| formula | system | method | remark | result |
|---|---|---|---|---|
| rutile TiO2 with 2 Sc for Ti and 1 O vacancy in 8 formula units | lowest arrangement found, (101) film clamped to the lattice of RuO2, space group P1, the ideal rutile cell's axes | PBEsol on r2SCAN+rVV10 geometries | this method missed its lab check | optical permittivity along a 5.99; optical permittivity along b 5.80; optical permittivity along c 6.48 |
| Si<sub>27</sub>C<sub>18</sub>O<sub>45</sub>H<sub>54</sub> supercell representing low-k OSG (SiCOH) with 2 terminal methyls per 3 Si | reaction Si-CH3 + NH3 → Si-NH2 + CH4 of one molecule with one Si-CH3 bond, at one 1.84 Å bond picked as typical, with the attacked Si bonded to 3 O and 1 C, and the leaving C to 3 H and 1 Si at angles of 109°, 110° and 113° to the bond | r2SCAN+rVV10 | not checked against measurements; the glass is a bond-switching model | energy of the molecule beside the bond before it reacts (relative to the free gas and the empty glass) -0.30 eV |